First-principles data

Calculations on Au2CuNi3Sn6 in P-3m1 with DFT (PBE) yield a density of 9.508 g/cm³, a mean distance to the nearest neighbour of 2.630 Å, a lattice constant a of 4.130 Å, a lattice constant c of 15.91 Å and a mean distance from the Ni site to its 8 nearest neighbours of 2.649 Å. Calculations on rock-salt lithium hydride with DFT (PBEsol) yield a density of 0.842 g/cm³, a mean distance to the nearest neighbour of 1.986 Å, a lattice constant a of 3.973 Å and a mean distance from the H site to its 6 nearest neighbours of 1.986 Å. When LiH (Fm-3m) is measured, the density is 0.775 g/cm³ (fcc) and a = 4.1 Å.